Calculated properties

According to ωB97X-D3(BJ), the transition state for HfI4 + SiH(OSiH3)3 → HfHI3 + SiI(OSiH3)3 in the gas phase (singlet path; second reactant: a molecular model of a hydride; surface modeled: silica) (remark: another of the model's groups binds in the highest saddle, which may lie too low) has an imaginary frequency ν‡ (absolute value) of 60 cm^-1, a Hf–Si distance for the extra bond between the two reactants of 2.85 angstrom, a MBO(Hf–Si) for the additional bond between reactants 1 and 2 of 0.22, a Hf–O distance for the extra bond between the two reactants of 2.25 angstrom, a MBO(Hf–O) for the additional bond between reactants 1 and 2 of 0.36 and a net charge of the first reactant fragment from Hirshfeld population analysis of 0.00 e.

At the HSE06 (relaxed in HSE06) level, the O-site N dopant in amorphous InGaZnO (In/Ga/Zn = 4/2/3) (O site, original bond lengths Ga–O 1.82 Å, Zn–O 1.97 and 2.02 Å, In–O 2.26 Å, E_F at the CBM, referenced to ½N2 and ½O2) (remark: a learned potential made the glass; not checked against measurements, and a related check on crystals missed; one site in one model) shows a formation energy in charge state +1 of 5.98 eV, a formation energy in charge state 0 of 5.14 eV and a formation energy in charge state -1 of 4.10 eV.

According to r2SCAN+rVV10, a bilayer of WSSe (S-W-Se from the bottom) on WSe2 sliding from AbA BaB to AbA CbC stacking (site order bottom to top, uppercase = anion, coherently strained layers) (remark: not checked against measurements) has a binding energy between AbA BaB-stacked layers of 21.91 meV Å⁻², an interlayer slip barrier from AbA BaB stacking of 23.12 meV per unit cell, a sliding barrier per area (initial stacking AbA BaB) of 2.499 meV Å⁻², an interlayer sliding barrier starting from AbA CbC stacking of 4.98 meV per unit cell and a peak shear stress τ_peak for interlayer slip from AbA BaB stacking of 544 MPa.

According to ωB97M(2) with measured sublimation enthalpies and rev-vdW-DF2's formation energy of the solid, the reaction 15/4 [AlH(CH3)2]2(g) + TiI4(g) → Al3Ti(s) + 4 Al(CH3)2I(g) + 1/2 AlH2(CH3)(g) + 13/2 CH4(g) (remark: the same calculation in ωB97M-V missed its lab check) has a ΔH_r at 298 K of -2.85 eV.

At the RPBE ΔSCF on r2SCAN+rVV10 geometries level, an F atom (bonded to Ti) of intact adsorbed TiF4 on clean (110) surface of NiAl (adsorbed at a surface density of 1.08 × 10¹⁴ per cm²) (remark: not checked against measurements) shows a BE(F 1s) + Φ(adsorbate-free surface) − BE(F 1s, F bonded to Ti in TiF4 gas) of -3.78 eV.

At the LAK level, B2 LuPd (cell and coordinates from the r²SCAN meta-GGA) shows a G/A (ballistic) across (001) of 0.794 ×10¹⁵ S/m², a G/A (ballistic) across (110) of 0.901 ×10¹⁵ S/m² and a G/A (ballistic) across (111) of 0.944 ×10¹⁵ S/m².

According to HSE06 (partly with r2SCAN force constants) + T-matrix and Boltzmann transport, F_O in m-ZrO2 (O site with CN = 3, q = +1, defect conc. 1E20/cm3, excl. free-carrier scattering) (remark: the same calculation in r2SCAN missed its lab check on dopants that give free carriers; the host's anharmonic force constants fit less well than usual) has a mean phonon-defect scattering rate τ⁻¹ at 1.5 THz from the mass perturbation V_M alone of 0.00055 ns⁻¹, a mean phonon-defect scattering rate τ⁻¹ at 2 THz from the mass perturbation V_M alone of 0.0018 ns⁻¹, a mean phonon-defect scattering rate τ⁻¹ at 3 THz from the mass perturbation V_M alone of 0.011 ns⁻¹, a mean phonon-defect scattering rate τ⁻¹ at 4 THz from the mass perturbation V_M alone of 0.12 ns⁻¹, a mean phonon-defect scattering rate τ⁻¹ at 6 THz from the mass perturbation V_M alone of 1.5 ns⁻¹ and a mean phonon-defect scattering rate τ⁻¹ at 8 THz from the mass perturbation V_M alone of 4.1 ns⁻¹.

According to RPBE-D3//r2SCAN+rVV10, SnBr4 adsorbed on hydroxylated α-cristobalite SiO2(101) with 4.9 single Si–OH groups per nm² (intact molecule, surface coverage 0.61 nm^-2) (remark: the same calculation in r2SCAN+rVV10 missed its lab check) has an E_slab+ads − E_slab − E_ads,free of -0.42 eV.

At the PBEsol ΔSCF on r2SCAN+rVV10 geometries level, a C atom (in C6H19AlN3; bonded to 3 H and N; C-N 1.45 Å; one of 4 alike) of reacted Al(NMe2)3 (turned into C6H19AlN3 (with H from the slab, on Al and O)) on amorphous Al2O3 surface at a coverage of 7.2 OH per nm² (adsorbed at a surface density of 0.90 × 10¹⁴ per cm²) (remark: not checked against measurements; one small patch, and a learned potential made the glass; the surface is metastable, as it has a lower form; other products may be lower) shows a C 1s XPS chemical shift from C bound to 3 H and one N in gas-phase Al[N(CH3)2]3 of 0.08 eV.

At the ωB97X-D3(BJ) level, the gas-phase reaction MoOF4 + Si(OCH3)(OSiH3)3 → MoO(OSi(OSiH3)3)F3 + CH3F (second reactant: a molecular model of a methoxy group; surface modeled: silica) shows a molar activation entropy from infinitely separated reactants along the singlet reaction path at 1 bar and 298 K of -198.9 J/(mol K) and a ΔE_ZPE (singlet TS minus separated reactants) of -2.3 kJ/mol.

At the RPBE//rev-vdW-DF2 level, the reaction Ir(CH2CHCHCH2)* + O* → Ir* + CH2CHCHCH2O* on Ir(211) (remark: the saddle is only one stage's, and another may be higher; a much lower path may exist; DFT didn't follow the whole path) shows an activation energy relative to the separately adsorbed reactants of 3.11 eV.

According to DFT-PBEsol, cation-codoped polar orthorhombic HfO2 containing Si (3.12% of cation sites) and Sn (3.12% of cation sites) (zero stress, one Hf30SiSnO64 special quasirandom structure (SQS)) (remark: not checked against measurements) has a cell length a of 5.247 angstrom, a b of 5.002 angstrom and a lattice constant c of 5.032 angstrom.

According to HSE06 on r2SCAN geometries, an O atom (bonded to 4 In; 3.22 Å from the defect) at an O vacancy holding two H (charge +2; as one H on metal and a hydroxyl; the missing O was bonded to 3 In; nearest metals In at 1.8 Å, In at 2.5 Å, In at 2.7 Å, Zn at 3.3 Å and In at 3.5 Å) in amorphous 3:1:1 indium-gallium-zinc oxide (remark: such values missed their lab check; a learned potential made the glass) has a ¹⁷O quadrupole coupling C_Q (eQV_zz/h) of -2.07 MHz.

According to DFT-r2SCAN, v_Ta in Ta [Im-3m] has a relaxation volume in a 216-site supercell of -8.0 Å³ and a shortest vacancy–Ta distance of 2.71 angstrom.

At the B3LYP-D4/C-PCM level, the first transition state in the aqueous cleavage of the Si-O bond of Si(OSiH3)(OH)2-OSiH3 (a cluster model of SiO2) by two HF (3 further explicit waters, etchant at 1 mol/L, its parts already together, associative path; at this point: Si-F forms and H transfer) shows a d(Si–O) for the bond to the leaving group of 1.685 angstrom, an imaginary frequency (absolute value) of 131 cm^-1, a Si···F distance for the bond being formed of 2.122 angstrom and an angle of the bond being formed to the leaving-group bond of 177 °.

At the optB86b-vdW level, a 7-layer stack of BN in Ab Bc Ca Ab Bc Ca Ab stacking (atomic planes listed from the bottom, A/B/C for anions and a/b/c for cations) (remark: not checked against measurements) shows a vdW gap d_vdW between layers 1 and 2 from the bottom (atomic plane to atomic plane) of 3.258 angstrom, a vdW gap d_vdW between layers 2 and 3 from the bottom (atomic plane to atomic plane) of 3.249 angstrom, a vdW gap d_vdW between layers 3 and 4 from the bottom (atomic plane to atomic plane) of 3.248 angstrom, a vdW gap d_vdW between layers 4 and 5 from the bottom (atomic plane to atomic plane) of 3.248 angstrom, a vdW gap d_vdW between layers 5 and 6 from the bottom (atomic plane to atomic plane) of 3.249 angstrom and a vdW gap d_vdW between layers 6 and 7 from the bottom (atomic plane to atomic plane) of 3.258 angstrom.

At the DFT-r2SCAN level, β-Ga2O3 (C2/m) with Zr on 4.17% of the Ga sites (1.6×10²¹ cm⁻³) (periodic array of neutral dopants, site beside 6 O, at the undoped r2SCAN lattice, site symmetry m, no spin-orbit coupling) (remark: not checked against measurements) shows a doped-to-undoped band velocity ratio at the Fermi surface, corrected for supercell band folding of 0.99, a spectral weight of the unfolded band at the Fermi surface of 96 %, a Zr character of the band at the Fermi surface of 0.9 % and a replaced-atom character of the undoped band at the Fermi surface of 2.0 %.

According to rev-vdW-DF2, the CoCl2 + SiI3 → CoCl + SiClI3 reaction with all species adsorbed on Si-terminated CoSi2(111) (remark: further bonds break past the saddle) has a TS Co···Cl distance (bond cleavage) of 2.44 angstrom, a Cl-Si bond length in the transition state (forming bond) of 2.91 angstrom, a magnitude of the TS imaginary frequency with the slab atoms held fixed of 93 cm^-1, a Bader charge on the adsorbate in the transition state (net) of -1.26 e and a ZPE difference between transition state and initial state of -0.02 eV.

At the transition-state theory on HSE06-D3(BJ)//r2SCAN+rVV10 level, the reaction N-H* + MoO2Cl2 → N-MoO2Cl* + HCl at a full inhibitor layer of dichlorodimethylsilane (bound by SiMe2Cl2 + H* → SiC2H6Cl* + HCl; 2.6 per nm²), less one molecule per cell, on NH2/NH-terminated amorphous Si3N4 (4.3 NH2/nm², 4.3 NH/nm²) (10 Pa gas pressure, 1.16 nm² cell) (remark: not checked against measurements; from a constrained structure, not a true saddle; its edge-sharing tetrahedra may be unusually reactive; one patch of a glass that a learned potential made; the products lie above the transition state; the slab has a lower form; with estimated vibrations) shows an Arrhenius activation energy of the surface reaction starting from the adsorbed state at 400 °C of 0.74 eV, a log10(k/s⁻¹) from the adsorbed state at 400 °C of 7.7 and a log10 of the reaction probability at 400 °C of -1.8.

At the harmonic transition-state theory on r2SCAN+rVV10//rev-vdW-DF2 level, the reaction SiH4* + Cl* → SiH3* + HCl* on Cu(111) (remark: the same calculation in rev-vdW-DF2 missed its lab check on barriers) shows a log10 of the forward reaction rate per site in s⁻¹ at unit coverages and 200 °C of 3.0, a log10 of the forward reaction rate per site in s⁻¹ at unit coverages and 300 °C of 4.7, a log10 of the forward reaction rate per site in s⁻¹ at unit coverages and 400 °C of 6.0 and a log₁₀(k_−1/s⁻¹), reverse step, per site with θ = 1 for each reacting adsorbate, T = 300 °C of 11.1.

At the ωB97X-D3(BJ) level, the gas-phase reaction Si(CH3)3(OCH3) + Si(OH)2(OSiH3)2 → Si(CH3)3(OSi(OH)(OSiH3)2) + CH3OH (second reactant: a molecular model of a geminal silanol; surface modeled: silica) shows a reacting Si-O bond length in reactant 1 of 1.66 angstrom, a Mayer bond index for the Si-O bond that reacts in the first reactant of 1.12, an atomic charge of Si in the first reactant from Hirshfeld population analysis of 0.43 e, a bond distance d(H–O) (reactant 2, reacting bond) of 0.96 angstrom and a Mayer bond order of the reacting H-O bond in the second reactant of 0.93.

At the B3LYP-D4/C-PCM level, the third transition state in the aqueous cleavage of the Si-O bond of SiF3-OPO(OH)2 (a cluster model of phosphosilicate glass) by water (3 further explicit waters, in pure water, associative path; at this point: Si-O breaks) shows a d(Si–O) for the bond to the leaving group of 2.251 angstrom and an imaginary frequency (absolute value) of 107 cm^-1.

According to B2GP-PLYP-D3(BJ)//ωB97X-D3(BJ), the gas-phase dissociative electron attachment e⁻ + PdOCl → PdO + Cl⁻ (remark: not checked against measurements) has a thermochemical reaction threshold ΔE(0 K) of -0.43 eV.

According to transition-state theory on rev-vdW-DF2//r2SCAN+rVV10, the reaction EtOH → OEt* + H* (by O-H scission; EtOH = ethanol) on clean ruthenium (0001) surface (10 Pa gas pressure, 1.01 nm² cell) (remark: this method missed its lab check on sticking probabilities; with estimated vibrations) has a log10(k/s⁻¹) from the adsorbed state at 250 °C of 8.0.

According to ωB97M-V/SMD//B3LYP-D4, the first transition state in the aqueous cleavage of the Si-N bond of Si(NH2)2(OH)-NHSiH3 (a cluster model of silicon nitride) by water (helped by acetic acid) (3 further explicit waters, etchant at 1 mol/L, associative path; at this point: Si-O forms) has a Si-N Wiberg bond order (bond to the leaving group) of 0.78, an IAO atomic charge at the Si centre of 1.78 e, an IAO atomic charge on the departing N atom of -1.20 e and a Wiberg index of the developing Si···O bond of 0.19.

According to RPBE on rescaled rev-vdW-DF2 geometries, Al in place of one Mo atom 4.0 Å below the stepped Mo(321) surface (remark: the same calculation in rev-vdW-DF2 missed its lab check on pure metals) has a substitution energy of Al for Mo relative to bulk Al and bulk Mo of -0.50 eV.

According to optB86b-vdW on r2SCAN geometries, Li migration by the vacancy mechanism in Ti2N [P42/mnm] (on Ti's site, paired with a vacancy of Ti) (remark: the same calculation in r2SCAN missed its lab check) has an activation energy of diffusion at a fixed vacancy concentration of 1.95 eV.

According to rev-vdW-DF2 with HSE06 band edges, Br on Ge's site in zinc-blende GeSi [F-43m] (with the pure elements as reservoirs) (remark: a lower state may be missing; not checked against measurements) has a formation energy (E_F = E_g/2) of 3.01 eV and a thermodynamically stable charge state at E_F = E_VBM + E_g/2 of 1 e.

According to LAK + Boltzmann transport with a constant relaxation time, hexagonal close-packed Re (cell and coordinates from the r²SCAN meta-GGA) (remark: the same calculation in r2SCAN missed its lab check on Hall coefficients for a constant mean free path; the lattice has imaginary phonons at 295 K in one or more functionals) has a low-field ordinary Hall constant at 295 K for a field applied along the a direction (positive if hole-like) of 0.950 ×10⁻¹⁰ m³/C, a weak-field ordinary Hall constant at 295 K for a c-axis field (positive if hole-like) of 2.34 ×10⁻¹⁰ m³/C and an orientationally averaged weak-field ordinary Hall coefficient at 295 K of 1.41 ×10⁻¹⁰ m³/C.

At the DFT-HSE06 level, O_Si in diamond cubic Si [Fd-3m] (most stable configuration of each charge state) shows a defect relaxation volume in charge state +1 at E_F = E_VBM of -4.6 Å³, a relaxation volume for q = +1, E_F at the CBM of -7.4 Å³, a (dE_f/dε_∥)_min over orientations, (001) biaxial strain, tension positive, q = +1, E_F = E_VBM of -18 meV/%, a max. slope of formation energy vs. (001) biaxial tensile strain across orientational variants of the defect, q = +1, E_F = VBM of 141 meV/%, a lowest slope of formation energy vs. tensile strain among defect orientations, uniaxial stress along [110], charge +1, Fermi level at the valence band maximum of -14 meV/% and an upper limit over orientations of the formation energy vs. tensile strain slope, uniaxial stress along [110], charge +1, Fermi energy at the valence band edge of 127 meV/%.

At the HISS level, interstitial O near the a-Al2O3/a-InGaZnO4 interface (z = 2.3 Å into a-InGaZnO4 (z = 0 at interface 1), nearest bonded atoms 2 O at q = +2, 2 Ga and 1 Zn at q = -2) (remark: one site in one model; includes a wider rearrangement of the stack; the defect moves or rebonds away from this site; the same calculation in HSE06 missed its lab check) shows a spacing of the (q/q−1) and (q+1/q) charge transition levels, U_eff = ε(q/q−1) − ε(q+1/q), at q = +1 of -0.17 eV.

At the scalar-relativistic MP2 level, the Na–Ni pair (neutral atoms, isolated) (lowest-energy state found, with respect to the isolated atoms) (remark: not checked against measurements) shows an energy relative to the separated atoms at R = 1.8 Å of 0.637 eV, an energy relative to the separated atoms at R = 2 Å of -0.554 eV and an energy relative to the separated atoms at R = 2.2 Å of -1.122 eV.